Computed values

Formula  Case  Theory  Remark  ΔBE(Zn 2p3/2) vs. the substrate peak [eV]
hydroxylated wurtzite ZnO(0001), with 5.6 bridging OH per nm²  surface Zn atom (bonded to H and 3 O; 1.0 Å below the adsorbate-free surface's top heavy atom) beside reacted SiH4 (split into SiH3 (on O) and H (on Zn)), coverage 0.92 per nm²  PBEsol ΔSCF on r²SCAN+rVV10 geometries  its lab check passed, but had no case like this; the slab has an unscreened polarization field; the slab's own field lowers the top's lines by roughly 0.2 eV against the substrate's; other products may be lower  -0.06